Computed values

With DFT-r2SCAN, we obtain for tantalum metal (Ta) in Im-3m a lattice constant a of 3.303 Å. Experiment gives it a = 3.298 Å (bcc, 298 K, X-ray diffraction).
Calculations on the gas-phase reaction Ag(OEt) → Ag(OH) + C2H4 with r2SCAN-D4//PBE0-D3(BJ) (remark: not checked against measurements) yield a reaction enthalpy at 298 K of 68.5 kJ/mol.